When Ge2O5Sr (110) [P-1, triclinic] (top layer 2 O, then O) is calculated with DFT-r2SCAN, the calculated band gap at the surface is 2.97 eV.
When Ga3PdSr (110) [Cmcm, orthorhombic] (top layer Pd, then Sr) is calculated with DFT-r2SCAN, the Pd surface-atom displacement along the outward normal, referenced to the slab center is -0.48 Å.
We ran DFT-r2SCAN on tin thiohypodiphosphate (011) [Pc, monoclinic] (top layer a half layer of Sn, then S, from the bulk band edges) and found that its electron affinity is 3.14 eV.
We ran r2SCAN+rVV10 on NiRhSr6 [C2/m, monoclinic] and found that its calculated bandgap is 0.00 eV.